Calculated properties

Within r2SCAN+rVV10, monoclinic PbGe3Se4 in #6 is found to have a shortest distance from Pb to its first shell of neighbours of 2.865 Å and a longest distance from Pb to its first shell of neighbours of 3.537 Å.
monoclinic HgPb2Sn in #8 was studied in PBEsol, where its shortest distance from Pb to its first shell of neighbours equals 3.204 Å and its longest distance from Pb to its first shell of neighbours equals 3.536 Å.
Within PBEsol, SiPbN2F2 in Cmmm (at 7.5 GPa) (remark: doubtful) is found to have a shortest distance from Pb to its first shell of neighbours of 1.990 Å and a longest distance from Pb to its first shell of neighbours of 1.990 Å.
Within LDA, monoclinic Na3Pb2 in #12 is found to have a shortest distance from Pb to its first shell of neighbours of 3.233 Å and a longest distance from Pb to its first shell of neighbours of 3.542 Å.
monoclinic ordered PbS0.5Se0.5 in #11 was studied in PBE, where its shortest distance from Pb to its first shell of neighbours equals 2.995 Å and its longest distance from Pb to its first shell of neighbours equals 3.118 Å.
PbSi2Ge3 in Cm was studied in PBEsol, where its shortest distance from Pb to its first shell of neighbours equals 2.628 Å and its longest distance from Pb to its first shell of neighbours equals 2.700 Å.